We ran DFT-r2SCAN on a random alloy of CuRh2SSe3 in Fd-3m and found that its ⟨dNN(Cu–S)⟩ is 2.27 Å, its ⟨dNN(Cu–Se)⟩ is 2.39 Å, its ⟨dNN(Rh–S)⟩ is 2.39 Å and its ⟨dNN(Rh–Se)⟩ is 2.48 Å. When the (101) face of BiAsO4 in I41/a (Bi-terminated, with O beneath, from the bulk band edges) is calculated with DFT-HSE06, the E_vac − E_CBM is 2.71 eV. When Ge vacancy in BeGeN2 in Pna21 is calculated with DFT-HSE06 (remark: further charges may be stable), the transition level ε(0/+1) measured from the VBM is 1.79 eV, the transition level ε(0/+1) measured down from the CBM is 3.24 eV, the transition level ε(-1/0) measured from the VBM is 2.23 eV, the transition level ε(-1/0) measured down from the CBM is 2.79 eV, the transition level ε(-2/-1) measured from the VBM is 2.50 eV and the transition level ε(-2/-1) measured down from the CBM is 2.53 eV. We ran r2SCAN+rVV10 with HSE06 band edges on a chlorine-for-fluorine substitution in C6H2PO2F5 in P21 (Wyckoff site 2a, (x, y, z) = (0.22, 0.74, 0.64), atomic chemical potentials minimizing the defect formation energy) (remark: Its formation energy is below zero at every Fermi level, so either the crystal takes up this defect in bulk, or a competing phase that would limit it isn't listed) and found that its formation energy E_f of the defect with charge 0 for a Fermi level at the top of the valence band is -0.15 eV. When N on O's site next to a vacancy of O in InGaZnO4 in P2/m (an ordered alloy) is calculated with DFT-r2SCAN (remark: the host may rearrange around N_O–v_O(+7); N_O–v_O(+7) may not be converged; N_O(+5) may not be converged), the complex binding energy (> 0 is attractive) for (N_O-V_O)⁺⁷ from N_O⁺⁵ + V_O⁺² is -1.72 eV. We ran DFT-r2SCAN on a small electron polaron in half-Heusler RuVSb (remark: no self-trapped carrier was found) and found that its polaron self-trapping energy is 0.00 eV. We ran DFT-r2SCAN on cubic Ti3Zn2O8 and found that its minimum Ti–O interatomic distance is 1.86 Å and its minimum Zn–O interatomic distance is 1.95 Å. When the (001) face of ZrPbO3 in I4/mcm (ZrO2-terminated, with PbO beneath, from the bulk band edges) is calculated with DFT-HSE06, the ionisation energy is 5.29 eV.